Calculated properties

compound & symmetry & case & functional & remark & result \\
\hline
fragmentation of surface-bound Co(CO)₄ into Co(CO)₃ and CO adsorbates on Si-terminated CoSi₂(111) after preadsorption of 5.4 × 10¹⁴ I atoms/cm² & - & periodic surface cell of 1.12 square nanometres & RPBE//rev-vdW-DF2 & the barrier may be too high, as the path starts above the reactants' lowest state & TS energy vs. gas-phase reactant 1.51 eV \\
hexagonal La2O3 & P-3m1 & Ga on La's site & r²SCAN with HSE06 band edges & the carriers may be the host's own; a charge may not be stable; a further charge may be stable & max. stable charge state q 2 e \\
freestanding (101)-oriented tetragonal HfO₂ (P42/nmc) thin film with a thickness of 5 cation layers & - & indices referred to a 3.6 × 3.6 × 5.2 Å cell, 4 O adsorbed as peroxide per 45 Å² surface cell on each side & one-shot HSE06 on r²SCAN+rVV10 orbitals and geometries & not checked against measurements; it may have no barrier to the lower form; only metastable & specific surface energy (mean of both faces, relative to the crystal and free O2 at 0 K) 2.28 J/m^2 \\
gaseous GeHMeCl2 & - & name: dichloro(methyl)germane & G0W0@ωB97X-D3(BJ)//ωB97X-D3(BJ) & not checked against measurements & ionization energy of occupied level 8, counted from the highest, degenerate levels grouped 23.4 eV; ionization energy of occupied level 9, counted from the highest, degenerate levels grouped 24.7 eV; ionization energy of occupied level 10, counted from the highest, degenerate levels grouped 25.4 eV \\
the reaction CH4* → CH3* + H* on Al/Ir-terminated IrAl(110) precovered with 7.8 CH3 per nm² & - & 1.02 nm² cell & harmonic transition-state theory on rev-vdW-DF2 & this method missed its lab check on clean surfaces' barriers; the barrier may be too high, as the path starts above the reactants' lowest state & log10 of the rate constant of the forward reaction in s⁻¹ at 200 °C -9.6; log10 of the rate constant of the forward reaction in s⁻¹ at 300 °C -6.3; log10 of the rate constant of the forward reaction in s⁻¹ at 400 °C -4.0; log10 of the reverse reaction rate per site in s⁻¹ at unit coverages and 300 °C 8.1; log10(reaction probability per collision from the gas) at 300 °C, site blocking by the layer ignored -17.9 \\
bare Si(100), with buckled dimers (p(2×2)) & - & one impact of a neutral 25 eV Ar atom, incident at 75° from the normal, on a line that passes 1.56 Å from Si at the top and 1.55 Å from Si 0.7 Å below the top, slab at 0 K, depths below the host's highest atom, negative above it & r²SCAN molecular dynamics & one trajectory, not a mean & distance from the impinging particle to its closest neighbor after 180.9 fs of simulation time 4.10 Å \\
amorphous In-Ga oxide (In:Ga = 3:1) & - & O atom (bonded to 4 In; to 5 In without the defect; 2.55 Å from the defect) at an O vacancy (charge +2; the missing O was bonded to 3 In and 1 Ga; nearest metals In at 2.1 Å, Ga at 2.4 Å, In at 2.5 Å, In at 2.7 Å and Ga at 3.3 Å) & LAK on r²SCAN geometries & such values missed their lab check; a learned potential made the glass & nuclear quadrupole coupling constant C_Q of ¹⁷O -2.41 MHz \\
non-crystalline Hf₂Si₂O₅N₂ & - & reaction Hf-O + NH3 → Hf-NH2 + H-O of one molecule with one Hf-O bond, at one 1.89 Å bond picked as typical, with the attacked Hf bonded to 3 O and 2 N, and the leaving O to 1 Si and 1 Hf at an angle of 157° to the bond & transition-state theory on r²SCAN+rVV10 & not checked against measurements; a learned potential made the glass; the search is unsure in glasses with a metal; the attacked bond doesn't fully break; no tunnelling or back reaction & log10 of the rate constant in s⁻¹ from the pre-reaction complex at 400 °C -5.4; log10(r/s⁻¹) for the per-bond rate r at 400 °C and an equilibrium gas pressure of 1 bar -9.0; log10 of the rate constant in s⁻¹ from the pre-reaction complex at 900 °C 2.4; log10(r/s⁻¹) for the per-bond rate r at 900 °C and an equilibrium gas pressure of 1 bar -2.8 \\